First-principles data

When EuCo2Ga3 (Cmcm) is calculated with r²SCAN+U, the mean Eu spin moment together with the spin it induces in its surroundings is 7.18 Bohr magnetons and the mean Co spin moment together with the spin it induces in its surroundings is 1.41 Bohr magnetons.
We ran r2SCAN on Pd5AgS (P4/mmm, no. 123) and found that its imaginary dielectric function ε2 (interband only) at 0.5 eV is 39, its imaginary dielectric function ε2 (interband only) at 0.75 eV is 52, its imaginary dielectric function ε2 (interband only) at 1 eV is 55, its imaginary dielectric function ε2 (interband only) at 1.25 eV is 32, its imaginary dielectric function ε2 (interband only) at 1.5 eV is 26 and its imaginary dielectric function ε2 (interband only) at 2 eV is 16.